DFT results

## Lu3C2Sb in P63/mmc, no. 194
r2SCAN results
bulk modulus K: 97 GPa

## sulvanite Cu3NbTe4 in P-43m, (100) surface, another cut
r2SCAN+rVV10 results
remark: may be polar
surface energy γ: 0.68 J m-2

## Sc2CoAl4Ge2 in I4/mmm, no. 139
r2SCAN results
theoretical density: 4.41 g cm⁻³
energy above the convex hull of competing phases: -44 meV/atom
cohesive energy: 4.50 eV atom⁻¹
Fermi-level density of states: 0.22 per eV per atom

## Th8MgC5 in C2/m, no. 12
r2SCAN results
theoretical density: 9.87 g cm⁻³
energy above the convex hull of competing phases: 14 meV/atom
cohesive energy: 6.55 eV atom⁻¹
Fermi-level density of states: 0.71 per eV per atom

## Nb3AlC in Cmcm, (130) surface
r2SCAN results
adsorption energy E_ads of F at the r2SCAN level: -2.175 eV

## Fe3Ga3Si2(10-1) in P-1, no. 2
r2SCAN results
E_vac − E_F: 4.37 eV

## Pt6ZnIn in Fm-3m, no. 225
r2SCAN results
theoretical density: 18.08 g cm⁻³
energy above the convex hull of competing phases: 19 meV/atom
cohesive energy: 5.12 eV atom⁻¹
Fermi-level density of states: 0.80 per eV per atom

## LaGaOSe2 in Pca21
r2SCAN+rVV10 results
theoretical density: 5.87 g cm⁻³
energy above the convex hull of competing phases: -19 meV/atom
cohesive energy: 5.18 eV atom⁻¹

## Sr3AgSn3 in C2/m, no. 12
PBEsol results
theoretical density: 5.66 g cm⁻³
energy above the convex hull of competing phases: 1 meV/atom
Fermi-level density of states: 0.30 per eV per atom

## LiHg3(30-31) in P63/mmc, no. 194
r2SCAN results
surface energy γ: 0.38 J m-2

## Sr2NiRh in R3m, no. 160
r2SCAN results
calculated band-gap energy: 0.00 eV

## orthorhombic ZnGeN2(110) in Pna21, no. 33
r2SCAN results
valence band maximum below the vacuum level: 5.08 eV

## FeNi5(20-1) in C2/m, no. 12
r2SCAN results
surface energy γ: 2.18 J m-2

## Ruddlesden-Popper Sr2HfO4 in I4/mmm
evGW0 from r2SCAN results
evGW0 direct band gap: 6.39 eV

## anti-CdCl2-type Y2C
r2SCAN+D4 results
theoretical density: 4.57 g cm⁻³
energy above the convex hull of competing phases: -63 meV/atom
Fermi-level density of states: 0.41 per eV per atom

## ordered Mg0.25Zn0.75S in P-43m, no. 215
r2SCAN results
elastic shear modulus: 30 GPa
E: 80 GPa

## TbNiAl(11-21) in P-62m, no. 189, spin-paired calculation
r2SCAN results
surface energy γ: 1.39 J m-2

## TaMoBC in Cmcm, no. 63
r2SCAN results
volume per atom: 10.7 A^3/atom

## LaScSi in I4/mmm
PBEsol results
bulk modulus K: 64 GPa

## Sr3PbZr4(AsO4)8 in C2, no. 5
PBEsol results
elastic shear modulus: 31 GPa
E: 75 GPa

## HfNbGe in I4/mmm
PBEsol results
net magnetic moment μ: 0.00 Bohr magnetons per atom

## Sc5Rh2 in C2/c, no. 15
r2SCAN results
equilibrium crystal shape (ECS) elongation: 1.04
flatness of the equilibrium crystal shape: 1.01
Wulff area ratio A_{hkl}/A_total for the dominant form: 20 %
weighted surface energy γ̄ (Wulff shape): 1.336 J m-2
formation energy at a particle size of 5 nm: -0.399 eV atom⁻¹
sphericity of the equilibrium crystal shape: 0.95

## Al2TiO5(110) in Cmc21, no. 36, on: anion
r2SCAN+U results
H adsorption energy at an anion site: -0.12 eV

## RuTaO4 in I41md, no. 109, element: Ru
PBEsol+U+V (U and V by linear response) results
maximum local magnetic moment (PBEsol+U+V): 0.61 μ_B